Computed values

| compound | symmetry | case | functional | remark | result |
|---|---|---|---|---|---|
| rearranged form of fluorinated wurtzite ZnO(10-10), with F | - | recoil ejection of ZnF from the surface, kick along the outward normal to the group ZnF as a whole with ligands that it shared with its neighbours, which has 3 Zn-F, 1 Zn-O and 1 F-Zn bonds to the surface and whose Zn lies 1.34 Å below the highest atom, 1.34 nm² cell at 0 K | r2SCAN molecular dynamics | not checked against measurements | estimated kinetic energy of outward center-of-mass motion of escaped ZnF2 for a recoil of 6.505 eV 0.36 eV; estimated kinetic energy of outward center-of-mass motion of escaped ZnF2 for a recoil of 6.863 eV 0.53 eV; estimated kinetic energy of outward center-of-mass motion of escaped ZnF2 for a recoil of 11.36 eV 4.68 eV |
| adsorbate-free Mo (110) facet | - | S atom (bonded to 4 Mo of the surface) of adsorbed atomic S, θ = 0.89 nm⁻² | RPBE ΔSCF on r2SCAN+rVV10 geometries | not checked against measurements | XPS chemical shift of S 2p3/2 vs. S bonded to 2 H in H2S(g) (adsorbate-free surface work function added) -4.05 eV |
| monoclinic ZrO2 | - | complex formed by a F substitutional on O and a Ga substitutional on Zr, charge -1, spin 1/2, on the O site with 3 Zr at a mean 2.09 Å, about C1 symmetry, nucleus: Zr with 7 O at 2.03 to 2.30 Å, 3.44 Å from the atom with the most spin | PBEsol on HSE06 geometries | this charge is never the stable one; the isotropic part lacks core polarization | ⁹¹Zr anisotropic hyperfine coupling constant b (A∥ = a + 2b) 0.72 MHz |
| α-cristobalite SiO2(101) with 4.9 single silanols per nm² | - | reaction O-Pd(acac)* + HCOOH → O-Pd(O2CH)* + Hacac (co-reactant's ligand exchange; following O-H* + Pd(acac)2 → O-Pd(acac)* + Hacac; the grafted Pd is bonded to one O and one OH of the surface), 1.63 nm² cell | r2SCAN+rVV10 | - | ZPE contribution to E_a (from the adsorbed state) -0.10 eV; ΔE_ZPE of the TS, referenced to infinitely separated reactants -0.07 eV; ΔZPE_ads (pre-reaction state) 0.03 eV |
| m-HfO2 | - | complex formed by a C substitutional on O and a La substitutional on Hf, 3-fold Hf-coordinated O site, mean distance 2.08 Å, total magnetic moment 2 μB for q = +1 and 1 μB for q = 0, metastable configuration for q = 0 | HISS | it has rearranged away from the named sites; one charge is never the lowest (negative U); such values missed their lab check | relaxation energy in charge state +1, from the equilibrium geometry of charge state 0 1.36 eV; Huang–Rhys factor for lattice relaxation after the charge-state change 0 → +1, evaluated in charge state +1 43; ħΩ (charge +1, +1/0 configuration coordinate) 27 meV; relaxation energy in charge state 0, from the equilibrium geometry of charge state +1 1.16 eV; Huang–Rhys factor for lattice relaxation after the charge-state change +1 → 0, evaluated in charge state 0 36; ħΩ (charge 0, +1/0 configuration coordinate) 27 meV |
| P42/nmc tetragonal polymorph of ZrO2 with 3.12% of the anion sites substituted by N and 3.12% by Cl | - | unstrained Zr32O60N2Cl2 supercell | GGA-PBEsol | not checked against measurements; the tetragonal cell is distorted, and is tetragonal only on average | mean high-frequency relative permittivity 5.67 |
| thermal atomic layer deposition of rhodium on Rh(100) from (1,3-butadiene)(cyclopentadienyl)rhodium with HCOOH as the co-reactant | - | doses: 10 Pa for 2 s then 100 Pa for 10 s, with 5 s purges | a mean-field microkinetic model on RPBE//rev-vdW-DF2 (worse than guessing on published processes) | this model missed its lab check; the precursor already loosens a ligand as it lands; the model has no sink for the precursor's carbon, so any that stays limits growth; saturation is unsure, as dense layers rebuild the surface; no growth of Rh, with solid C favoured; that may be false, as this functional puts deposition too far uphill | net Rh GPC at 100 °C 0.00 atoms/nm²; net Rh GPC at 200 °C 0.00 atoms/nm²; net Rh GPC at 300 °C 0.00 atoms/nm²; net Rh GPC at 400 °C 0.00 atoms/nm² |
| hexagonal La2O3 | #164 | complex formed by a Zr substitutional on La and a H interstitial defect, charge +1, spin 1/2, about C1 symmetry, nucleus: Zr with 5 O at 2.05 to 2.22 Å and 1 H at 2.42 Å, part of the defect, 2.42 Å from the atom with the most spin | DD-PBE0 on HSE06 geometries | hardly checked against measurements for such a metal; this charge is never the stable one; the orbital term is left out, and may be large; the isotropic part lacks core polarization | ⁹¹Zr anisotropic hyperfine coupling constant b (A∥ = a + 2b) -19.5 MHz |
| rutile SnO2 | - | complex formed by an In substitutional on Sn and a H interstitial defect, charge +1, spin 1/2, about C1 symmetry, nucleus: Sn with 6 O at 2.01 to 2.18 Å, 2.18 Å from the atom with the most spin | HSE | - | N↑ − N↓ in the atom's Voronoi cell -0.006 electrons; s contribution to the site's PAW-sphere spin magnetisation -0.003 electrons; PAW-sphere p spin population of the atom -0.006 electrons; d-orbital spin population in the atom's PAW sphere -0.003 electrons; f component of the site's PAW-sphere spin magnetisation 0.001 electrons |
| Ge-doped 2H-WSe2 (P63/mmc) with 2.08% of Se sites substituted (6.7×10²⁰ cm⁻³) | - | neutral dopants periodically arranged in the layered bulk, cell fixed to the undoped r2SCAN+rVV10 one, spin-orbit interaction omitted | TASK on r2SCAN+rVV10 geometries | not checked against measurements; the valence band edge is ill-defined | theoretical mean energy of the Ge p level in the gap above the valence band edge 0.52 eV; theoretical germanium p gap-level bottom, from the VBM 0.46 eV; theoretical top of the Ge p level in the gap, above the valence band edge 0.64 eV; degree of filling of the germanium p level in the forbidden gap 0.0 %; Ge-atom weight of the Ge p gap level 32 % |
| Ru(0001) (clean surface) | - | ordered monolayer of the phosphonic acid C7H9O3P (R-PO(OH)2 → RPO3H* + ½ H2, R = benzyl), surface density 4.54 molecules per nm², 2 in each cell | r2SCAN+rVV10 on rev-vdW-DF2 geometries | this kind of calculation missed its lab check; such changes were mostly too negative | ΔWF upon coating -2.43 eV |
| an N vacancy with added H near the interface of Si3N4 on Si(001) | - | 2.1 Å into the amorphous Si3N4 from interface 1 | r²SCAN | one site in one model; one charge is only metastable; the glass itself may hold the carrier; includes a wider rearrangement of the stack; its rebonding leaves an atom further out short of a bond; the defect moves or rebonds away from this site; its depth differs with its charge; the same calculation in HSE06 missed its lab check | 0/-2 trap level above the silicon valence band edge 1.62 eV; -1/-2 trap level above the silicon valence band edge 1.32 eV |
| single ZrS2 sheet on a polar monolayer In2Te3 substrate of the α-In2Se3 structure type | - | cells: 2×2 on √3×√3, twist: 30°, polar layer: strained to match, dipole away from ZrS2, sixfold side at the interface | HSE06 on r2SCAN+rVV10 geometries | not checked against measurements | valence band maximum relative to the vacuum above (at 0.40 of the way from Γ to K in the supercell's folded zone) -5.923 eV; fraction of the VBM state localized on layer 1 from the bottom 100 %; fraction of the VBM state localized on layer 2 from the bottom 0.00 %; energy of the conduction band bottom at the supercell zone center relative to the top-side vacuum -5.119 eV; proportion of the conduction-band-edge state localised in layer 1 from the bottom 1 %; proportion of the conduction-band-edge state localised in layer 2 from the bottom 99 % |
| OH adsorbed on Si-terminated IrSi(011) (axes b < a < c) precovered with 5.1 OH per nm² | - | 1.57 nm² cell | r2SCAN+rVV10//rev-vdW-DF2 | the same calculation in rev-vdW-DF2 missed its lab check on clean surfaces; the layer rearranges into a higher form than its reference, and a lower one may exist | formation energy referenced to gas-phase H2O and H2 -0.13 eV; ΔΔE_ads vs. clean surface (positive = weaker binding) 1.30 eV |
| the product complex of the gas-phase ligand exchange Sc(N(CH3)2)3 + Si2H6 → ScH(N(CH3)2)2 + CH3N(CH3)SiH2SiH3 | - | singlet | ωB97X-D3(BJ) | - | entropy relative to the separated reactants at 298 K and 1 bar -177.6 J/(mol K); total Hirshfeld charge of the reactant 1 fragment 0.12 e |
| second transition state of water-phase Si-C scission in the low-k organosilicate model Si(OSiH3)(OH)2-CH3 by NH2O⁻ | - | 3 further explicit waters, etchant at 1 mol/L, associative path; at this point: Si-C breaks and H transfer | ωB97M-V/SMD//B3LYP-D4 | - | Wiberg bond index of the Si–C bond to the leaving group 0.21; central Si atomic charge (IAO) 1.86 e; IAO-derived partial atomic charge on the C being displaced -1.02 e |
| gaseous Co(cyclo[C(CH2CH2)CHCHCHCH])(EtCp) | - | - | ωB97M-V//ωB97X-D3(BJ) | a species has a lower, rearranged form | E(singlet) − E(triplet) 8.6 kJ/mol |
| [Hg(C2H4NO2)(OH)] in water | - | T-shaped, singlet, ligand bound by 1 amine N and 1 carboxyl O; ligand, in any protonation state: glycinate | B3LYP-D4/C-PCM with 12 explicit outer waters | - | d_av(Hg–N_amine) 2.114 Å; mean coordination bond length ⟨Hg–O(carboxyl)⟩ 2.574 Å; mean Hg–OH bond distance 2.025 Å; number of hydrogen bonds donated to outer-sphere water molecules 3; n_HB accepted from outer-shell waters 5 |
| a shorted capacitor of wurtzite Al0.67Sc0.33N (0001) on Pt(111) and under Nb-ended NbN(111) | - | 8 cation planes thick, ordered alloy with zigzag chains of the rarer cation, fcc Pt and rock-salt NbN strained to fit the film, abrupt single-domain model, polarized toward the top interface | r2SCAN+rVV10 | not checked against measurements; the top electrode is strained by up to 5.0%; a band edge is near the Fermi level in r2SCAN+rVV10, so carriers may spill into the film | zero-field surface-normal polarization of the local structure at mid-thickness (layered hexagonal P6₃/mmc phase taken as P = 0) 95.6 μC/cm2; D (mid-film) 91.6 μC/cm2 |
| CuAl2 | I4/mcm | free-standing 3.11 nm thick (110) film, 29 atomic layers, both faces Al-terminated and cut 1.35 Å above the next Al layer, with 4.9 N atoms/nm² adsorbed in an ordered layer on the top face, 300 K, current along [001] | r²SCAN | not checked against measurements | Sharvin conductance per width G_Sh/W at a Fermi-level offset of -0.2 eV 24.7 G₀/nm; Sharvin conductance per width G_Sh/W at a Fermi-level offset of -0.1 eV 23.3 G₀/nm; Sharvin conductance per width G_Sh/W at a Fermi-level offset of +0.1 eV 23.7 G₀/nm; Sharvin conductance per width G_Sh/W at a Fermi-level offset of +0.2 eV 25.6 G₀/nm |
| amorphous Al2O3 on amorphous InGa3Zn2O8 | - | Zn atom (bonded to 5 O at 1.99 to 2.19 Å; 1.2 Å from the defect's centre; 0.9 Å into the amorphous InGa3Zn2O8 from the interface) at a Ga vacancy with added H (charge 0; 1.5 Å into the amorphous InGa3Zn2O8 from the interface) in a stack | HSE06 ΔSCF | atoms' shifts narrowly missed their lab check; one small model of the interface; includes a wider rearrangement of the stack; atoms move off their sites | core-level shift (CLS) of Zn 2p from its mean binding energy inside the pristine (defect-free) amorphous InGa3Zn2O8 0.30 eV |
| an O vacancy with added S near the interface of amorphous Al2O3 on amorphous In3GaZn2O8 | - | 0.4 Å into the amorphous In3GaZn2O8 from interface 1 | HISS | one site in one model; the glass itself may hold the carrier; the passivant doesn't stay bonded at the defect; includes a wider rearrangement of the stack; an unsure charge correction; its depth differs with its charge; the same calculation in HSE06 missed its lab check | thermodynamic charge-state transition energy (+6/+4) measured from the valence band top of amorphous In3GaZn2O8 2.35 eV; thermodynamic charge-state transition energy (+6/0) measured from the valence band top of amorphous In3GaZn2O8 2.50 eV |
| N-decorated O vacancy near the interface of amorphous SiO2 on amorphous InGaZnO4 | - | d_int = 3.1 Å (in a-InGaZnO4, from interface #2) | HISS | one site in one model; a metastable level in HSE06; the glass itself may hold the carrier; the passivant doesn't stay bonded at the defect; the defect moves or rebonds away from this site; includes a wider rearrangement of the stack; an unsure charge correction; its depth differs with its charge; the same calculation in HSE06 missed its lab check | thermodynamic charge-state transition energy (+5/+4) measured from the valence band top of amorphous InGaZnO4 2.66 eV |
| Br-covered Ag(111) at a coverage of 4.6 Br atoms/nm², starting from the clean surface | - | reaction Br(g) → Br(surface), A = 0.86 nm² per surface cell | rev-vdW-DF2//r2SCAN+rVV10 | r2SCAN+rVV10 missed its lab check | mean energy of reaction for building up this coverage from zero -2.87 eV |
| BN | F-43m | vacancy of N next to interstitial H, charge +1, nearly C3v symmetry | r²SCAN | - | d(H–B) at the defect 1.216 Å; total spin moment m_spin 1 μB |
| an adatom of Au on free-standing monolayer WSe2 (2H) under 2% biaxial tension | - | - | HSE | such sites, shapes and spins missed their lab check | net spin polarization N_↑ − N_↓ in the +1 charge state 0.0 μB; nearest-neighbour Au–Se distance in charge state +1 2.38 Å; Au atom height h relative to the outer atomic plane of the sheet at charge +1 2.27 Å; Bader charge on Au (q = +1) 0.21 e; net spin polarization N_↑ − N_↓ in the 0 charge state 1 μB; nearest-neighbour Au–Se distance in charge state 0 2.58 Å |
| amorphous In-Zn oxide (In:Zn = 1:1) | - | O atom (bonded to 4 Zn; 2.88 Å from the defect) at an O vacancy holding two H (charge 0; as two H on metals; the missing O was bonded to 3 In; nearest metals In at 1.9 Å, In at 2.3 Å, In at 2.4 Å, Zn at 3.2 Å and Zn at 3.3 Å) | LAK on r2SCAN geometries | such values missed their lab check; a learned potential made the glass; includes a lasting rearrangement of the glass | NQCC C_Q for ¹⁷O 2.78 MHz |
| AlN | - | complex formed by a Ge substitutional on Al and an Al vacancy, charge 0, spin 1, about C1 symmetry, nucleus: Al with 4 N at 1.87 to 1.91 Å, 4.6 Å from the atom with the most spin | r2SCAN on HSE06 geometries | - | ²⁷Al nuclear quadrupole coupling constant (NQCC) 4.74 MHz; N↑ − N↓ in the atom's Voronoi cell -0.002 electrons |
| Zn3 adsorbed on single-layer 1T-HfS2 | - | no reaction with the surface | GGA-PBEsol | the same calculation in r2SCAN+rVV10 missed its lab check; the flat form isn't level | E(heaped or upright) − E(flat-lying) 0.91 eV |
| aqueous conversion of [Fe(C4H5NO4)(H2O)3]⁺ (distorted octahedral, sextet, ligand bound by 1 amine N and 2 carboxyl O) to [Fe(C4H5NO4)(H2O)4]⁺ (capped trigonal prismatic, sextet, ligand bound by 1 amine N and 2 carboxyl O) | - | balanced by liquid water; ligand, in any protonation state: iminodiacetate | LC-ωPBE-D3(BJ)/SMD//B3LYP-D4 with no outer waters | not checked against measurements | ΔG° at 25 °C 32.1 kJ/mol |
| thermal ALD of tungsten films on W(110) from WCl6, with HCOOH as the second reactant | - | doses: 10 Pa for 2 s then 100 Pa for 10 s, with 5 s purges | a mean-field microkinetic model on optB88-vdW//rev-vdW-DF2 (worse than guessing on published processes) | this model missed its lab check; saturation is unsure, as dense layers rebuild the surface; no growth of W, with solid W17O47 favoured; that may be false, as this functional puts deposition too far uphill | net W GPC at 400 °C 0.00 atoms/nm² |
| H-Ge(111) surface with each top Ge atom singly terminated | - | etch step (*Ge)GeHCl2 → *GeH + GeCl2(g) (GeCl2 leaving), 1.25 nm² slab model | RPBE//r2SCAN+rVV10 | r2SCAN+rVV10 missed its lab check on barriers | activation barrier 1.44 eV |